First-principles data

We ran hybrid DFT (HSE06) on a Sn-on-Te substitution in α-Bi2Te3 (Wyckoff position 6c, coordinated by 3 Bi and 2 Te at 3.36 Å on average) (remark: a lower state may be missing; a further charge may be stable; this method missed its lab check) and found that its minimum stable charge state is -2 e.

When interstitial Pd in HfSiO4 (space group I41/amd) is calculated with hybrid DFT (HSE06) (remark: a lower state may be missing; a further charge may be stable; the carriers may be the host's own; a charge may not be stable; this method missed its lab check), the minimum stable charge state is -4 e.

We ran r²SCAN with HSE06 band edges on interstitial Si in Al7BN8 (space group Cm) (an ordered alloy) (remark: a lower state may be missing) and found that its minimum stable charge state is -2 e.

When a B-on-O substitution in sinoite (Si2ON2) is calculated with r²SCAN with HSE06 band edges (remark: a further charge may be stable), the minimum stable charge state is -3 e.

When an Er-on-Zn substitution in cubic ZnS is calculated with DD-RSH-CAM (remark: a charge may not be stable; a further charge may be stable; this method missed its lab check), the minimum stable charge state is -1 e.

When a P interstitial in ordered Mg0.25Zn0.75Se (space group P-43m, #215) (atomically ordered alloy) is calculated with DD-RSH-CAM (remark: a lower state may be missing; this method missed its lab check), the minimum stable charge state is -1 e.

We ran r²SCAN with HSE06 band edges on a Co-on-Ga substitution in ordered Ga0.75Al0.25P (space group P-43m, #215) (atomically ordered alloy) (remark: a charge may not be stable; this method missed its lab check) and found that its minimum stable charge state is -2 e.

When an Ag-on-Al substitution in ordered Ga0.5Al0.5Sb (space group P-4m2, #115) (atomically ordered alloy) is calculated with r²SCAN+rVV10 with HSE06 band edges (remark: a further charge may be stable), the minimum stable charge state is -2 e.

We ran r²SCAN with HSE06 band edges on a Pt interstitial in zinc-blende ZnSe (space group F-43m, #216) (remark: a lower state may be missing; a further charge may be stable) and found that its minimum stable charge state is 0.00 e.

We ran r²SCAN with HSE06 band edges on a Pt-on-Sc substitution in bixbyite Sc2O3 (24d Wyckoff site with 6 oxygen neighbors, average site–O distance 2.12 Å) and found that its minimum stable charge state is -3 e.

We ran DD-RSH-CAM on a Sn-on-S substitution in stibnite Sb2S3 (space group Pnma, #62) (4c site, 3-fold coordinated by antimony, average site–Sb distance 2.75 Å) (remark: a further charge may be stable) and found that its minimum stable charge state is -2 e.

We ran DD-RSH-CAM on interstitial Mo in Mg3CdTe4 (space group P-43m) (an ordered alloy) (remark: a lower state may be missing; the guest may have taken a host atom's site; a further charge may be stable; this method missed its lab check) and found that its minimum stable charge state is -1 e.

We ran r²SCAN with HSE06 band edges on interstitial Ar in ceria (CeO2) (space group Fm-3m) (remark: the carriers may be the host's own; a lower state may be missing; a further charge may be stable) and found that its minimum stable charge state is 0.00 e.